| compound | space group | system | method | remark | result |
|---|---|---|---|---|---|
| γ-CuTi-type AgZr | - | - | PET-OMat-S (machine-learned potential) | - | isotropic shear modulus μ (Hill approximation) 45.06 GPa; E_VRH 117.4 GPa; elastic stiffness coefficient c11 132.3 GPa; elastic stiffness coefficient c12 83.43 GPa; elastic stiffness coefficient c13 81.23 GPa; elastic stiffness coefficient c33 134.6 GPa |
| titanium(II) chloride | Fm-3m | - | LDA | - | maximum atom-resolved spin moment 2.103 μB |
| dirubidium telluride | Fm-3m | with the lattice vectors of Rb2Se | PBE | without LO-TO splitting | ω_max(Γ) 107 cm-1 |
| LiO2Sb | P3m1 | at 1 GPa | PBE+D3 | - | computed electronic band gap 1.29 eV |